Computed values

According to r2SCAN, tetragonal Ti4GaSb (No. 124) has a formation energy from the elements of -0.33 eV per atom. At the r2SCAN level, trigonal Ac2O2(CN2) (No. 164) shows a valence-band hole effective mass within the ab plane of 13 m_0 and an effective mass of holes in the c direction of 0.66 m_0. At the r²SCAN+U+rVV10 level, CuRuO4 (I41/a) shows a net spin moment of 0.00 μ_B/atom. According to r²SCAN+rVV10, monoclinic CrNbSe4S (No. 11) has an average QTAIM charge of Cr of 1.25 e, an average QTAIM charge of Nb of 1.76 e, an average QTAIM charge of Se of -0.51 e and an average QTAIM charge of S of -0.96 e. At the r²SCAN+U level, triclinic Zn3Mn2Ta4O16 (No. 1) shows a bulk modulus B0 of 125 GPa. At the r²SCAN+rVV10 level, orthorhombic Ge3TeSe2 (No. 36) shows a pressure coefficient of the band gap dE_g/dP of -283 meV/GPa, a calculated volumetric deformation potential of the energy gap of 4.12 eV, a calculated slope of the minimum direct gap vs. ln(V/V0) of 3.13 eV and a B of 14.6 GPa. According to r2SCAN, tetragonal MnNiIrGa (No. 119) has a nearest-neighbour Mn–Ir distance of 2.59 Å, a nearest-neighbour Mn–Ni distance of 2.59 Å and a nearest-neighbour Ni–Ga distance of 2.59 Å. According to r2SCAN, monoclinic Ba2PtAu6Zn (No. 12) has a nearest-neighbour Au–Zn distance of 2.58 Å, a nearest-neighbour Pt–Au distance of 2.70 Å and a nearest-neighbour Ba–Au distance of 3.25 Å. At the r²SCAN+rVV10 level, monoclinic Ba3Mg2Sb4 (No. 12) shows an electron occupation of the 5p subshell per barium atom of 6.0, a centre of gravity of the occupied Ba 5p states with respect to the Fermi energy of -13.71 eV, an electron occupation of the 5s subshell per antimony atom of 1.8, a centre of gravity of the occupied Sb 5s states with respect to the Fermi energy of -8.74 eV, an electron occupation of the 5p subshell per antimony atom of 4.7 and a centre of gravity of the occupied Sb 5p states with respect to the Fermi energy of -1.86 eV. At the r2SCAN level, tetragonal Sc5PtZn4 (No. 123) shows a Drude plasma energy ħΩ_p of 4.27 eV, an rms Fermi velocity ⟨v_F²⟩^(1/2) of 4.41 ×10⁵ m/s, a product of resistivity and mean free path of 12.9 ×10⁻¹⁶ Ω m², a smallest intraband plasma frequency of 3.68 eV, an ωp,max of 4.53 eV and a resistivity–mean free path product along the best axis of 11.6 ×10⁻¹⁶ Ω m². At the r2SCAN level, orthorhombic LuBiRu2O7 (No. 74) shows a nearest-neighbour Ru–O distance of 1.98 Å, a nearest-neighbour Lu–O distance of 2.15 Å and a nearest-neighbour Bi–O distance of 2.27 Å. At the r2SCAN level, orthorhombic Ba2PdCuAl4 (No. 38) shows an average volume of barium atoms by Bader partitioning of 29.4 Å³, an average volume of palladium atoms by Bader partitioning of 33.2 Å³, an average volume of copper atoms by Bader partitioning of 26.4 Å³ and an average volume of aluminum atoms by Bader partitioning of 18.9 Å³.